orthorhombic NiGe (space group Pnma), (100) surface, 10.8 Å film / PET-OMat-S (machine-learned potential) / surface formation energy: 1.6 J/m^2
Cd2HgZn2S5 (space group R3m), (11-20) surface, 6.0 Å film / LDA / E_vac − E_VBM: 6.2 eV